Simulation summary

crystal; space group; case; theory; near-Fermi-level density of states (DOS, window half-width ≈ 0.4 eV) [states/eV per atom]
Nb3WSe8; -; neutral W_Nb (site 3 of 3) in a sheet, calculated in a cell of 36 atoms; PBEsol; 0.576
LaScGa2; Fm-3m, #225; neutral V_Ga, calculated in a cell of 32 atoms; rev-vdW-DF2; 0.680
4Hb-tantalum disulfide; P6_3/mmc, #194; Pt_Ta (site 1 of 2), sublattice concentration 1/12; HSE06+D3(BJ); 0.371
Ag4Cu3Al; P3m1, #156; Cd_Al, sublattice concentration 1/4; PBEsol; 0.285